{"compound": "LaYIr2As2", "space_group": "Pmm2", "system": "superlattice with 2/2 periodicity", "method": "DFT-r2SCAN", "mean Y–neighbor distance (12 nearest neighbors) [Å]": 3.173}